1. MgHg3S2Te2 (Pm): optB88-vdW (remark: doubtful: it includes the strain energy of another functional's geometry) ΔHf -0.3 eV/atom
2. rhombohedral lanthanum yttrium tin selenide (LaYSnSe) (R3m): OFR2 ΔHf -1.4 eV/atom
3. hexagonal zirconium copper aluminum germanide (Zr3CuAl3Ge2) (P-62m): GGA-PBEsol ΔHf -0.6 eV/atom
4. orthorhombic GaBAsSb (Pmm2): HSE (remark: doubtful: it includes the strain energy of another functional's geometry) ΔHf 0.1 eV/atom
5. NaMgSb (P4/nmm): r²SCAN ΔHf -0.7 eV/atom
6. trigonal tin ditelluride (P-3m1): RPA@PBEsol (remark: doubtful: it includes the strain energy of another functional's geometry) ΔHf -0.1 eV/atom
7. rhombohedral Hf2CSb (R-3m): PET-OMat-S (machine-learned potential) ΔHf -0.7 eV/atom
8. Ga3AlSb4 (Pmm2): PET-MAD-S 1.6 (machine-learned potential) ΔHf -0.2 eV/atom
9. rhombohedral ordered Mg0.4Hg0.2Zn0.4Se (R3m): LDA ΔHf -0.8 eV/atom
10. trigonal molybdenum cadmium indium fluoride (MoCdInF6) (P312): LDA (remark: doubtful: it relaxed to a cell whose proportions differ from the given one's by over 8%) ΔHf -2.1 eV/atom
11. monoclinic ordered In0.25Al0.75Te0.25Se0.75 (Cm): HSE06+D3(BJ) ΔHf -0.6 eV/atom
12. trigonal TiSi3C4 (P3m1): mBEEF ΔHf -0.3 eV/atom
13. Ag2ZnGeTe4 (I-42m): rSCAN (remark: doubtful: it includes the strain energy of another functional's geometry) ΔHf -0.2 eV/atom
14. orthorhombic Zr-Pd-Pt compound ZrPdPt7 (Fmm2): GGA-PBEsol ΔHf -0.5 eV/atom
15. tetragonal molybdenum nickel silicide (Mo2NiSi2) (P4/mbm): r²SCAN+rVV10 ΔHf -0.3 eV/atom
16. rhombohedral potassium tin antimonide (KSnSb) (R3m): r²SCAN ΔHf -0.4 eV/atom
17. monoclinic yttrium pyrogermanate (C2/m): SevenNet-l3i5 (machine-learned potential) ΔHf -2.6 eV/atom
18. H2AlCl5 (P1): rVV10 ΔHf -1.1 eV/atom
19. monoclinic Pd3TeS3Se2 (Cm): TPSS (remark: doubtful: it includes the strain energy of another functional's geometry) ΔHf -0.2 eV/atom
20. fluorite-type mercury(II) fluoride: r²SCAN ΔHf -1.6 eV/atom; vs experiment: formation enthalpy -418 kJ/mol (298 K)
21. orthorhombic Hf-Ag-Ni compound Hf2AgNi (Amm2): r²SCAN ΔHf -0.1 eV/atom
22. orthorhombic barium magnesium oxide (Ba2MgO3) (Immm): MACE-MPA-0+D3(BJ) (machine-learned potential) ΔHf -2.5 eV/atom
23. rhombohedral gold iron oxide (AuFeO2) (R-3m): BEEF-vdW ΔHf -0.8 eV/atom
24. hexagonal potassium gold chloride (KAuCl2) (P63/mmc): HSE ΔHf -1.2 eV/atom